Q: What does PBE give for tetragonal CuO (P4$_2$/mmc)?
A: The lattice parameter a is 2.958 Å, the lattice constant c is 5.178 Å, the mass per unit volume is 5.829 g/cm3, the mean NN distance is 1.966 Å, the shortest Cu–neighbor distance in the first coordination shell is 1.966 Å and the distance from copper to the furthest atom in its first coordination sphere is 1.966 Å.
In the lab, CuO (C2/c) shows a density of 6.45 g/cm³ (298 K).